First-principles data

## NaCrHfTe4 [#8], spins alternating (001) planes
DFT-r2SCAN results
maximum local spin moment: 3.311 Bohr magnetons
total energy with respect to the ferromagnetically initialized calculation: -9.87 meV per Cr atom

## Y2ZnMnO6 [#12], spins ferromagnetic
LDA+U results
maximum local spin moment: 2.956 Bohr magnetons

## beta-O [R-3m]
PBEsol+D3(BJ) results
maximum local spin moment: 0.626 Bohr magnetons

## GdO2 [C2/m]
MVS results
maximum local spin moment: 6.748 Bohr magnetons

## CsCrSb2S7 [#5], spins parallel
DFT-HSE06 results
maximum local spin moment: 2.929 Bohr magnetons

## TiMnO4 [P21/c]
BEEF-vdW results
maximum local spin moment: 2.612 Bohr magnetons

## PbGd2NiO5 [#71]
DFT-HSE06 results
maximum local spin moment: 6.849 Bohr magnetons

## SrMo2O4 [#74]
DFT-PBEsol results
maximum local spin moment: 1.612 Bohr magnetons